{"formula": "Pd2Mn", "sg": "Pnma, No. 62", "xc": "r2SCAN, for the best-conducting or the mean polarisation", "remark": "above a zero of ε1 at 1.04 eV that is too damped to count", "lowest plasmon energy (best-conducting or mean polarization) [eV]": 8.17}
{"formula": "cuprokalininite (copper thiochromite)", "case": "transition: Curie", "xc": "r2SCAN linear response", "MFA Curie temperature from linear-response Jij [K]": 446, "Curie-Weiss temperature from linear response [K]": 446, "energy width of the spin-wave dispersion from a linear-response (LR) calculation [meV]": 122, "measured": "Curie-Weiss temperature = 390 K (spinel)"}
{"formula": "ThSb", "sg": "Fm-3m", "case": "(100) surface", "xc": "r2SCAN+rVV10", "work function φ [eV]": 3.48}
{"formula": "Mg3TeO6 (magnesium orthotellurate)", "sg": "R-3, No. 148", "case": "temperature: 600", "xc": "Boltzmann equation in PET-MAD, on a structure that the potential relaxed and DFT didn't", "average phonon thermal conductivity at 600 K from Boltzmann transport with an ML potential [W/(m·K)]": 3.97, "largest principal value of the lattice thermal conductivity tensor at 600 K (machine learning interatomic potential, phonon BTE) [W/(m·K)]": 4.09, "lowest directional lattice thermal conductivity at 600 K from the Boltzmann transport equation with a machine-learning interatomic potential [W/(m·K)]": 3.73, "anisotropy factor κ_lat(max)/κ_lat(min) at T = 600 K from the BTE with MLIP force constants": 1.10, "average isotopically pure lattice thermal conductivity at 600 K (BTE, machine-learning potential) [W/(m·K)]": 3.99, "average fractional linewidth Γ/ω at T = 600 K from the phonon BTE with an ML potential [%]": 3.90}